First-principles data

| formula | symmetry | case | method | result |
|---|---|---|---|---|
| Zr2S | P6_3/mmc | (0001) face | r²SCAN | surface energy 1.48 J/m² |
| Al6Sb4Te3 | Imm2 | - | r2SCAN+rVV10 | shear modulus 24 GPa; Young's modulus 61 GPa |
| Ag2MgGeTe4 | I-4 | temperature: 900, bands: hse06, carriers: holes, doping: 19 | AMSET without the carriers' screening of phonons (r2SCAN's bands fitted to HSE06's, with spin-orbit coupling) | mobility of holes at 900 K by AMSET 26 cm²/(V s); mobility of holes at 900 K by AMSET along the second-best axis 25 cm²/(V s); share of polar phonons in the pure crystal's scattering of holes at 900 K 87 %; rate at which polar phonons scatter holes in the pure crystal at 900 K 84.4 per ps; mobility with 10¹⁹ holes per cm³ at 900 K by AMSET 22 cm²/(V s); conductivity with 10¹⁹ holes per cm³ at 900 K by AMSET 35 S/cm |
| PbMoO4 | I41/amd | - | HSE | calculated least direct gap 3.97 eV |
| Ho4SnTe3 | I4/mmm | - | anisotropic Eliashberg theory in r2SCAN | superconducting temperature by anisotropic Eliashberg theory in r2SCAN 0.0 K |
| CuPd3O4 | Cmmm | (021) surface | r2SCAN+rVV10 | surface energy 1.44 J/m² |
| Sn2Sb | I4_1/amd | - | r2SCAN+rVV10 | volume 27.7 Å³ per atom |
| Ti2PoO6 | C2 | - | HSE | electronic permittivity 5.50; lowest optical vibration at Γ 86 cm⁻¹; highest vibration at Γ, with the longitudinal shift 803 cm⁻¹ |